Calculated properties

Within r2SCAN, Hf3TiRh2 (space group P4mm) is found to have an a-axis lattice constant of 3.196 Å, a c-axis length of 10.42 Å, a density ρ of 12.31 g/cm³, a mean distance to the closest neighbouring atom of 2.779 Å, a d_min(Ti–first shell) of 2.715 Å and a longest Ti–neighbour distance in the first coordination sphere of 3.499 Å.
Within PBEsol, Zn4SSeTe2 (space group R3m) is found to have an a-axis lattice constant of 4.095 Å, a c-axis length of 40.09 Å, a density ρ of 5.373 g/cm³ and a mean distance to the closest neighbouring atom of 2.456 Å.
trigonal Rb3HCl2 (space group #164) was studied in r2SCAN, where its a-axis lattice constant equals 4.547 Å, its c-axis length equals 11.19 Å, its density ρ equals 2.721 g/cm³ and its mean distance to the closest neighbouring atom equals 3.193 Å.
Within PBEsol, rhombohedral Sc2Fe3Ir (space group #166) is found to have an a-axis lattice constant of 4.842 Å, a c-axis length of 12.57 Å, a density ρ of 8.776 g/cm³ and a mean distance to the closest neighbouring atom of 2.580 Å.
Within r2SCAN, rhombohedral SnSi7 (space group #146) is found to have an a-axis lattice constant of 9.697 Å, a c-axis length of 5.810 Å, a density ρ of 3.320 g/cm³ and a mean distance to the closest neighbouring atom of 2.371 Å.
orthorhombic AgHSe (space group #39) (+3% equibiaxial strain in (100)) was studied in r2SCAN+D3(BJ), where its a-axis lattice constant equals 6.571 Å, its unit-cell edge length b equals 6.129 Å, its c-axis length equals 6.138 Å, its density ρ equals 5.048 g/cm³, its mean distance to the closest neighbouring atom equals 1.815 Å and its d_min(H–first shell) equals 1.471 Å.
HfRu2B2 (space group I4/mmm) (at 12 GPa) was studied in r2SCAN, where its a-axis lattice constant equals 3.677 Å, its c-axis length equals 8.519 Å, its density ρ equals 11.60 g/cm³, its mean distance to the closest neighbouring atom equals 2.160 Å, its d_min(Hf–first shell) equals 2.754 Å and its longest Hf–neighbour distance in the first coordination sphere equals 2.814 Å.
monoclinic CuAgHgSnSe2Te2 (space group #5) was studied in r2SCAN, where its a-axis lattice constant equals 8.745 Å, its unit-cell edge length b equals 12.05 Å, its c-axis length equals 6.191 Å, its density ρ equals 6.435 g/cm³, its mean distance to the closest neighbouring atom equals 2.551 Å and its interaxial angle β in the conventional cell equals 134.4 degrees.
trigonal Ti3V3C2N4 (space group #156) was studied in r2SCAN, where its a-axis lattice constant equals 2.961 Å, its c-axis length equals 14.52 Å, its density ρ equals 5.668 g/cm³ and its mean distance to the closest neighbouring atom equals 2.075 Å.
Within r2SCAN, triclinic Nb2MoO8 (space group #1) (+0.8% equibiaxial strain in (001)) is found to have an a-axis lattice constant of 3.885 Å, a unit-cell edge length b of 4.014 Å, a c-axis length of 10.22 Å, a density ρ of 4.348 g/cm³, a mean distance to the closest neighbouring atom of 1.823 Å and a d_min(O–first shell) of 1.716 Å.
Within PBEsol, HgSiSe (space group Pmn21) is found to have an a-axis lattice constant of 3.517 Å, a unit-cell edge length b of 7.046 Å, a c-axis length of 5.324 Å, a density ρ of 7.744 g/cm³ and a mean distance to the closest neighbouring atom of 2.608 Å.
Within r2SCAN, tetragonal Ta2CoRu5 (space group #139) (under an applied pressure of 1.5 GPa) is found to have an a-axis lattice constant of 5.419 Å, a c-axis length of 7.644 Å, a density ρ of 13.71 g/cm³, a mean distance to the closest neighbouring atom of 2.706 Å, a d_min(Ru–first shell) of 2.706 Å and a longest Ru–neighbour distance in the first coordination sphere of 2.709 Å.
Within r2SCAN, monoclinic SrNiSi2 (space group #12) is found to have an a-axis lattice constant of 6.776 Å, a unit-cell edge length b of 3.908 Å, a c-axis length of 6.150 Å, a density ρ of 4.440 g/cm³, a mean distance to the closest neighbouring atom of 2.551 Å and a mean nearest-neighbour (NN) distance of strontium for a coordination number of 20 of 3.566 Å.
monoclinic Cu2HfS3 (space group #11) was studied in PBEsol, where its a-axis lattice constant equals 6.064 Å, its unit-cell edge length b equals 3.635 Å, its c-axis length equals 9.989 Å, its density ρ equals 6.076 g/cm³, its mean distance to the closest neighbouring atom equals 2.291 Å and its interaxial angle β in the conventional cell equals 94.17 degrees.
monoclinic CdHgSeTe (space group #6) was studied in r2SCAN, where its a-axis lattice constant equals 6.335 Å, its unit-cell edge length b equals 4.513 Å, its c-axis length equals 9.013 Å, its density ρ equals 6.697 g/cm³, its mean distance to the closest neighbouring atom equals 2.718 Å and its interaxial angle β in the conventional cell equals 90.03 degrees.
cubic NaSrAlH6 (space group #216) was studied in r2SCAN, where its a-axis lattice constant equals 7.391 Å, its density ρ equals 2.363 g/cm³ and its mean distance to the closest neighbouring atom equals 1.929 Å.